Computed values

Q: What does r2SCAN give for Sr4CaTa3O12 (Im-3m)?
A: The electronic density of states N(EF) with SO coupling is 0.22 per eV per atom.

Q: What does r2SCAN give for In8Sb (No. 139)?
A: The electronic density of states N(EF) with SO coupling is 0.46 per eV per atom.

Q: What does r2SCAN give for Zr3PdAu2Al3 (P-62m)?
A: The electronic density of states N(EF) with SO coupling is 0.33 per eV per atom.

Task: estimate the r2SCAN result for Ba2AuSn (P21/m).
Answer: electronic density of states N(EF) with SO coupling 0.60 per eV per atom

Task: estimate the r2SCAN+U result for AcMn2O6 (No. 162).
Answer: electronic density of states N(EF) with SO coupling 0.46 per eV per atom

Q: What does r2SCAN give for Pd6InTe2 (No. 189)?
A: The electronic density of states N(EF) with SO coupling is 0.38 per eV per atom.

Task: estimate the r2SCAN result for IrPd5Zn6 (Cmmm).
Answer: electronic density of states N(EF) with SO coupling 0.28 per eV per atom

Task: estimate the r2SCAN result for Ca3Au4In2Ga2 (No. 164).
Answer: electronic density of states N(EF) with SO coupling 0.47 per eV per atom

Q: What does r2SCAN give for Pd2Cu4Au3 (No. 12)?
A: The electronic density of states N(EF) with SO coupling is 0.32 per eV per atom.

Task: estimate the r2SCAN result for Mg6Pd5Sn (No. 71).
Answer: electronic density of states N(EF) with SO coupling 0.32 per eV per atom

Q: What does r2SCAN+rVV10 give for Ba3CaY3Te8 (No. 166)?
A: The electronic density of states N(EF) with SO coupling is 0.23 per eV per atom.

Task: estimate the r2SCAN result for Y3Cu4Sn4 (Immm).
Answer: electronic density of states N(EF) with SO coupling 0.19 per eV per atom

Task: estimate the r2SCAN+rVV10 result for NaCuZrTe3 (Pnma).
Answer: electronic density of states N(EF) with SO coupling 0.03 per eV per atom

Task: estimate the r2SCAN result for Sr5Al5Sn (No. 187).
Answer: electronic density of states N(EF) with SO coupling 0.35 per eV per atom

Q: What does r2SCAN give for LaHfCo (No. 129)?
A: The electronic density of states N(EF) with SO coupling is 0.93 per eV per atom and the cohesion energy calculated with SO coupling is 4.97 eV atom⁻¹.

Q: What does r2SCAN+rVV10 give for MgPt3O8 (No. 166)?
A: The electronic density of states N(EF) with SO coupling is 0.12 per eV per atom and the cohesion energy calculated with SO coupling is 4.35 eV atom⁻¹.

Task: estimate the r2SCAN result for Mg4In7Bi (No. 12).
Answer: electronic density of states N(EF) with SO coupling 0.37 per eV per atom

Task: estimate the r2SCAN result for Ca2Au3Zn (No. 25).
Answer: electronic density of states N(EF) with SO coupling 0.49 per eV per atom

Task: estimate the r2SCAN+rVV10 result for Ni3GaTe2 (No. 194).
Answer: electronic density of states N(EF) with SO coupling 0.62 per eV per atom

Q: What does r2SCAN give for Y6Au5Ga (No. 71)?
A: The electronic density of states N(EF) with SO coupling is 0.52 per eV per atom.

Task: estimate the r2SCAN result for Nb4C2BiAs (No. 187).
Answer: electronic density of states N(EF) with SO coupling 0.44 per eV per atom

Task: estimate the r2SCAN result for Ba3PdTe2O9 (No. 164).
Answer: electronic density of states N(EF) with SO coupling 0.03 per eV per atom

Q: What does r2SCAN+rVV10 give for PaTe2Br2 (No. 12)?
A: The electronic density of states N(EF) with SO coupling is 0.48 per eV per atom.

Task: estimate the r2SCAN result for VPd4Pt3 (Pmmn).
Answer: electronic density of states N(EF) with SO coupling 1.01 per eV per atom